First-principles data

Ga2AlP2Sb in Imm2, Pb substituting for Ga (next to 2 P and 2 Sb), under -2.25% of biaxial strain in the (001) plane ({001} on the underlying tetragonal axes), 1 in 10
functional: LDA
remark: doubtful
total magnetic moment per cell: 0.387 μ_B
highest spin magnetic moment among all atomic sites: 0.066 μ_B